DFT results

Calculations on a shorted capacitor of polar (Pca21) ZrO2 (001) between Mo(110) electrodes (8 cation planes thick, bcc Mo strained to fit the film, abrupt single-domain model, polarization counted from cubic fluorite, with 1/2 H added for each outermost cation at its top interface, polarized toward the top interface, at the interface that the polarization points toward) with r²SCAN+rVV10 (remark: not checked against measurements; the film reconstructed here) yield an areal density of H(film)–Mo(electrode) contacts of 6.3 per nm², a shortest contact distance between film H and electrode Mo atoms of 1.79 Å, a mean contact distance d(H_film–Mo_electrode) of 1.90 Å, an areal density of O(film)–Mo(electrode) contacts of 11.3 per nm², a shortest contact distance between film O and electrode Mo atoms of 2.15 Å and a mean contact distance d(O_film–Mo_electrode) of 2.19 Å.